tetragonal strontium titanium trioxide in #140, Ru replacing Ti (Ru_Ti), charge +2, spin 1, about C1 symmetry, nucleus: Ti with 6 O at 1.88 to 2.01 Å, 3.93 Å from the atom with the most spin; r2SCAN on HSE06 geometries (remark: hardly checked against measurements for such a metal; some of the distortion may be the host's own; in a test radical the isotropic part was over 25% off the all-electron value); isotropic ⁴⁷Ti hyperfine coupling a: 0.74 MHz; axial ⁴⁷Ti hyperfine coupling b (A∥ = a + 2b): -0.04 MHz
ferroelectric orthorhombic hafnium(IV) oxide, Ti-Zr pair (Ti_Hf–Zr_Hf), charge +1, spin 1/2, about C1 symmetry, nucleus: Ti with 7 O at 1.88 to 2.27 Å, part of the defect, 2.15 Å from the atom with the most spin; HSE06 (remark: transition-metal guests' couplings missed their lab check; a lower, rearranged state exists; much of the isotropic part may be the PAW potential's error; the electron may be partly the host's own; the orbital term is left out, and may be large); isotropic ⁴⁷Ti hyperfine coupling a: 3.32 MHz
rutile TiO2 in P42/mnm, Al on Ti's site next to F on O's site, charge -1, spin 1/2, about C1 symmetry, nucleus: Ti with 6 O at 1.88 to 2.06 Å, 2.89 Å from the atom with the most spin; HSE06 (remark: hardly checked against measurements for such a metal; much of the isotropic part may be the PAW potential's error; the orbital term is left out, and may be large); isotropic ⁴⁷Ti hyperfine coupling a: 0.64 MHz